Ge(100)-(2×1), with one H on each dimer atom, surface Ge atom (bonded to H and 2 Ge, and to In of the adsorbate; 0.2 Å above the adsorbate-free surface's top heavy atom) beside reacted InMe3 (split into C2H6In (on Ge) and CH3 (on Ge)), coverage 0.78 per nm²
functional: r2SCAN+rVV10
remark: other products may be lower
Ge–H bond length: 1.56 Å
Ge-Ge bond distance: 2.45 Å
Ge–In(ads) bond length: 2.63 Å